At the DFT (r2SCAN) level, tungsten interstitial in amorphous Al<sub>3</sub>O<sub>3</sub>N (charge state +3, averaged over the lowest-energy site in each cell) (remark: this method missed its lab check; a learned potential made the glass) shows a nearest-neighbor distance of W of 1.90 Å.
At the DFT (r2SCAN) level, an extra W atom in hydrogenated amorphous silicon, with 10% H (charge 0, mean over cells' lowest sites) (remark: this method missed its lab check; a learned potential made the glass) shows a nearest-neighbor distance of W of 2.19 Å.
According to DFT (r2SCAN), tungsten interstitial in amorphous Si<sub>3</sub>N<sub>4</sub> (charge state +3, averaged over the lowest-energy site in each cell) (remark: this method missed its lab check; a learned potential made the glass; the guest binds to a flaw of the glass in some cells) has a nearest-neighbor distance of W of 1.96 Å.